{"compound": "Ga2In3As2Sb3", "space_group": "R3m, #160", "method": "SevenNet-0 (machine-learned potential)", "GH [GPa]": 14.52, "modulus of elasticity (Hill average) [GPa]": 38.88, "elastic tensor component C11 [GPa]": 58.40, "elastic tensor component C12 [GPa]": 29.87, "elastic tensor component C13 [GPa]": 29.91, "elastic tensor component C33 [GPa]": 67.29}
{"compound": "InAg2Zr", "space_group": "P2/m, #10", "method": "PET-OMat-S (machine-learned potential)", "GH [GPa]": 27.70, "modulus of elasticity (Hill average) [GPa]": 74.48, "Poisson's ratio (Hill)": 0.344, "longitudinal sound speed in the polycrystalline material [km/s]": 3.702, "speed of sound (shear waves, polycrystal) [km/s]": 1.804, "Debye temperature (elastic) [K]": 220.2}
{"compound": "In3Na3Se2S4", "space_group": "C2/m, #12", "method": "PET-OMAD-S (machine-learned potential)", "GH [GPa]": 23.65, "modulus of elasticity (Hill average) [GPa]": 60.33, "highest Γ-point phonon frequency of the simulation cell [cm⁻¹]": 266.6, "ΔH_mix relative to NaInSe2 (P-3m1) and NaInS2 (P-3m1) [meV/atom]": 6.024, "Poisson's ratio (Hill)": 0.275, "longitudinal sound speed in the polycrystalline material [km/s]": 4.160}
{"compound": "CrAs2", "space_group": "P63/mmc, #194", "method": "SOGGA11", "GH [GPa]": 43.43, "modulus of elasticity (Hill average) [GPa]": 115.1, "elastic tensor component C11 [GPa]": 132.8, "elastic tensor component C12 [GPa]": 83.18, "elastic tensor component C13 [GPa]": 71.65, "elastic tensor component C33 [GPa]": 327.6}
{"compound": "ordered Cs0.5K0.5S", "space_group": "Imm2, #44", "method": "SevenNet-0 (machine-learned potential)", "GH [GPa]": 5.26, "modulus of elasticity (Hill average) [GPa]": 14.02, "Poisson's ratio (Hill)": 0.332, "longitudinal sound speed in the polycrystalline material [km/s]": 2.939, "speed of sound (shear waves, polycrystal) [km/s]": 1.474, "Debye temperature (elastic) [K]": 143.4}
{"compound": "Pt2ZrCa", "space_group": "P4/mmm, #123", "method": "DFT-PBEsol", "GH [GPa]": 39.33, "modulus of elasticity (Hill average) [GPa]": 104.7, "elastic tensor component C11 [GPa]": 154.6, "elastic tensor component C12 [GPa]": 95.65, "elastic tensor component C13 [GPa]": 68.84, "elastic tensor component C33 [GPa]": 152.4}
{"compound": "AgNaO", "space_group": "Cmme, #67", "method": "MACE-MPA-0 (machine-learned potential)", "GH [GPa]": 17.91, "modulus of elasticity (Hill average) [GPa]": 47.26, "Poisson's ratio (Hill)": 0.319, "longitudinal sound speed in the polycrystalline material [km/s]": 3.679, "speed of sound (shear waves, polycrystal) [km/s]": 1.895, "Debye temperature (elastic) [K]": 249.2}
{"compound": "Zn2Ba2As2O", "space_group": "I4/mmm, #139", "method": "MACE-MPA-0 (machine-learned potential)", "GH [GPa]": 18.81, "modulus of elasticity (Hill average) [GPa]": 47.41, "elastic tensor component C11 [GPa]": 66.19, "elastic tensor component C12 [GPa]": 52.67, "elastic tensor component C13 [GPa]": 13.23, "elastic tensor component C33 [GPa]": 38.16}
{"compound": "PbMgCs2Te4", "space_group": "I-42m, #121", "method": "DFT-PBEsol", "GH [GPa]": 7.52, "modulus of elasticity (Hill average) [GPa]": 19.57, "elastic tensor component C11 [GPa]": 29.24, "elastic tensor component C12 [GPa]": 9.61, "elastic tensor component C13 [GPa]": 7.57}
{"compound": "IrCo2Si3", "space_group": "P4/mmm, #123", "method": "MACE-MPA-0 (machine-learned potential)", "GH [GPa]": 50.67, "modulus of elasticity (Hill average) [GPa]": 143.2, "elastic tensor component C11 [GPa]": 330.1, "elastic tensor component C12 [GPa]": 226.3, "elastic tensor component C13 [GPa]": 259.2, "elastic tensor component C33 [GPa]": 322.2}
{"compound": "CaAl2S4", "space_group": "I422", "method": "MACE-MPA-0+D3(BJ) (machine-learned potential)", "GH [GPa]": 27.40, "modulus of elasticity (Hill average) [GPa]": 68.71, "elastic tensor component C11 [GPa]": 64.13, "elastic tensor component C12 [GPa]": 36.83, "elastic tensor component C13 [GPa]": 22.97, "elastic tensor component C33 [GPa]": 137.2}
{"compound": "ordered Sr0.25Ba0.75S", "space_group": "P4/mmm, #123", "method": "PET-OMat-S (machine-learned potential)", "GH [GPa]": 25.48, "modulus of elasticity (Hill average) [GPa]": 63.62, "elastic tensor component C11 [GPa]": 74.27, "elastic tensor component C12 [GPa]": 35.44, "elastic tensor component C13 [GPa]": 16.86, "elastic tensor component C33 [GPa]": 92.34}
{"compound": "Mo2MgSi2", "space_group": "P4/mbm, #127", "method": "PET-OMat-S (machine-learned potential)", "GH [GPa]": 99.05, "modulus of elasticity (Hill average) [GPa]": 248.6, "elastic tensor component C11 [GPa]": 275.7, "elastic tensor component C12 [GPa]": 109.3, "elastic tensor component C13 [GPa]": 108.6, "elastic tensor component C33 [GPa]": 321.2}
{"compound": "AlSc2Y2N5", "space_group": "Immm, #71", "method": "PET-OMAD-S (machine-learned potential)", "GH [GPa]": 125.4, "modulus of elasticity (Hill average) [GPa]": 305.6, "Poisson's ratio (Hill)": 0.219, "longitudinal sound speed in the polycrystalline material [km/s]": 8.315, "speed of sound (shear waves, polycrystal) [km/s]": 4.990, "Debye temperature (elastic) [K]": 717.3}
{"compound": "InHf2N", "space_group": "R-3m, #166", "method": "MACE-MPA-0 (machine-learned potential)", "GH [GPa]": 64.58, "modulus of elasticity (Hill average) [GPa]": 167.9, "elastic tensor component C11 [GPa]": 225.8, "elastic tensor component C12 [GPa]": 75.66, "elastic tensor component C13 [GPa]": 103.3, "elastic tensor component C33 [GPa]": 246.8}
{"compound": "KGeBi", "space_group": "R3m, #160", "method": "SG4", "GH [GPa]": 15.23, "modulus of elasticity (Hill average) [GPa]": 37.97, "elastic tensor component C11 [GPa]": 53.56, "elastic tensor component C12 [GPa]": 16.79, "elastic tensor component C13 [GPa]": 11.94, "elastic tensor component C33 [GPa]": 39.92}
{"compound": "BaSiF6", "space_group": "R-3", "method": "PET-MAD-S 1.6 (machine-learned potential)", "GH [GPa]": 16.74, "modulus of elasticity (Hill average) [GPa]": 41.78, "elastic tensor component C11 [GPa]": 59.97, "elastic tensor component C12 [GPa]": 15.33, "elastic tensor component C13 [GPa]": 7.46, "elastic tensor component C33 [GPa]": 67.99}
{"compound": "BiAg2AsO6", "space_group": "C2, #5", "method": "SevenNet-0 (machine-learned potential)", "GH [GPa]": 14.43, "modulus of elasticity (Hill average) [GPa]": 40.71, "highest Γ-point phonon frequency of the simulation cell [cm⁻¹]": 591.8, "Poisson's ratio (Hill)": 0.411, "longitudinal sound speed in the polycrystalline material [km/s]": 3.763, "speed of sound (shear waves, polycrystal) [km/s]": 1.461}
{"compound": "ZnMg3Cd2Te6", "space_group": "P1, #1", "method": "PET-OMat-S (machine-learned potential)", "GH [GPa]": 13.45, "modulus of elasticity (Hill average) [GPa]": 35.77, "highest Γ-point phonon frequency of the simulation cell [cm⁻¹]": 251.6, "ΔH_mix relative to CdZn2Te3 (Cc) and CdMg2Te3 (Cc) [meV/atom]": 3.377, "Poisson's ratio (Hill)": 0.330, "longitudinal sound speed in the polycrystalline material [km/s]": 3.408}
{"compound": "Bi2SrBaO2Se3", "space_group": "Cm, #8", "method": "SevenNet-l3i5 (machine-learned potential)", "GH [GPa]": 15.25, "modulus of elasticity (Hill average) [GPa]": 39.23, "highest Γ-point phonon frequency of the simulation cell [cm⁻¹]": 507.1, "ΔH_mix relative to Sr2Bi2O2Se3 (C2/m) and Ba2Bi2O2Se3 (C2/m) [meV/atom]": 2.952, "Poisson's ratio (Hill)": 0.286, "longitudinal sound speed in the polycrystalline material [km/s]": 2.830}
{"compound": "ordered Sc0.8In0.2N", "space_group": "Immm, #71", "method": "SevenNet-0 (machine-learned potential)", "GH [GPa]": 97.32, "modulus of elasticity (Hill average) [GPa]": 249.2, "Poisson's ratio (Hill)": 0.280, "longitudinal sound speed in the polycrystalline material [km/s]": 7.868, "speed of sound (shear waves, polycrystal) [km/s]": 4.347, "Debye temperature (elastic) [K]": 634.2}
{"compound": "ordered Hg0.75Zn0.25Te", "space_group": "I-42m, #121", "method": "PET-MAD-S 1.6 (machine-learned potential)", "GH [GPa]": 15.10, "modulus of elasticity (Hill average) [GPa]": 40.38, "elastic tensor component C11 [GPa]": 53.13, "elastic tensor component C12 [GPa]": 35.41, "elastic tensor component C13 [GPa]": 35.85, "elastic tensor component C33 [GPa]": 52.16}
{"compound": "ScYSb2O8", "space_group": "I-4m2, #119", "method": "MACE-MPA-0 (machine-learned potential)", "GH [GPa]": 48.70, "modulus of elasticity (Hill average) [GPa]": 129.6, "elastic tensor component C11 [GPa]": 206.2, "elastic tensor component C12 [GPa]": 61.88, "elastic tensor component C13 [GPa]": 90.27, "elastic tensor component C33 [GPa]": 275.0}
{"compound": "ZrSiO4", "space_group": "I-4m2, #119", "method": "DFT-PBEsol", "GH [GPa]": 20.31, "modulus of elasticity (Hill average) [GPa]": 57.31, "Poisson's ratio (Hill)": 0.411, "longitudinal sound speed in the polycrystalline material [km/s]": 7.879, "speed of sound (shear waves, polycrystal) [km/s]": 3.061, "experimental value": "ZrSiO4 (phase not stated): Young's modulus = 195 GPa (298 K); ZrSiO4 (zircon, I41/amd): shear modulus = 108.92 GPa (single crystal, 298 K, Hill average from single-crystal elastic constants, ultrasonic pulse), Poisson's ratio = 0.25 (298 K), transverse speed of sound = 4.828 km/s (single crystal, 298 K, Hill average from single-crystal elastic constants, ultrasonic pulse); ZrSiO4 (zircon, metamict): longitudinal speed of sound = 8.308 km/s (single crystal, 298 K, metamict (radiation-damaged), Hill average from single-crystal elastic constants, ultrasonic pulse)"}
{"compound": "PtNiBr6", "space_group": "R-3, #148", "method": "DFT-HSE06", "remark": "not the ground state", "GH [GPa]": 19.99, "modulus of elasticity (Hill average) [GPa]": 50.15, "elastic tensor component C11 [GPa]": 52.57, "elastic tensor component C12 [GPa]": 14.26, "elastic tensor component C13 [GPa]": 27.63, "elastic tensor component C33 [GPa]": 73.34}
{"compound": "BiAgBaS3", "space_group": "P21/m, #11", "method": "MACE-MPA-0+D3(BJ) (machine-learned potential)", "GH [GPa]": 22.23, "modulus of elasticity (Hill average) [GPa]": 57.63, "highest Γ-point phonon frequency of the simulation cell [cm⁻¹]": 266.3, "Poisson's ratio (Hill)": 0.296, "longitudinal sound speed in the polycrystalline material [km/s]": 3.613, "speed of sound (shear waves, polycrystal) [km/s]": 1.943}
{"compound": "K2BeGeTe4", "space_group": "I-4", "method": "PET-OMat-S (machine-learned potential)", "GH [GPa]": 5.88, "modulus of elasticity (Hill average) [GPa]": 16.05, "elastic tensor component C11 [GPa]": 44.35, "elastic tensor component C12 [GPa]": 15.84, "elastic tensor component C13 [GPa]": 14.19, "elastic tensor component C33 [GPa]": 19.38}
{"compound": "InSc2N3", "space_group": "Immm, #71", "method": "DFT-PBEsol", "GH [GPa]": 127.4, "modulus of elasticity (Hill average) [GPa]": 315.2, "Poisson's ratio (Hill)": 0.237, "longitudinal sound speed in the polycrystalline material [km/s]": 7.949, "speed of sound (shear waves, polycrystal) [km/s]": 4.666}
{"compound": "Ba3MgN2O", "space_group": "P4/mmm", "method": "SevenNet-0 (machine-learned potential)", "GH [GPa]": 23.06, "modulus of elasticity (Hill average) [GPa]": 60.54, "elastic tensor component C11 [GPa]": 70.35, "elastic tensor component C12 [GPa]": 39.02, "elastic tensor component C13 [GPa]": 42.54, "elastic tensor component C33 [GPa]": 104.9}
{"compound": "InAgSeS", "space_group": "Pm, #6", "method": "PET-OMat-S (machine-learned potential)", "GH [GPa]": 12.14, "modulus of elasticity (Hill average) [GPa]": 33.15, "highest Γ-point phonon frequency of the simulation cell [cm⁻¹]": 319.6, "ΔH_mix relative to AgInS2 (Pmn21) and AgInSe2 (Pmn21) [meV/atom]": 3.392, "Poisson's ratio (Hill)": 0.365, "longitudinal sound speed in the polycrystalline material [km/s]": 3.361}
{"compound": "Sn3S5Se", "space_group": "Cm, #8", "method": "PET-MAD-S 1.6+D3(BJ) (machine-learned potential)", "GH [GPa]": 21.56, "modulus of elasticity (Hill average) [GPa]": 54.62, "Poisson's ratio (Hill)": 0.266}
{"compound": "GaW2C", "space_group": "R3m, #160", "method": "SevenNet-0 (machine-learned potential)", "GH [GPa]": 48.04, "modulus of elasticity (Hill average) [GPa]": 133.3, "elastic tensor component C11 [GPa]": 272.3, "elastic tensor component C12 [GPa]": 146.5, "elastic tensor component C13 [GPa]": 158.1, "elastic tensor component C33 [GPa]": 311.9}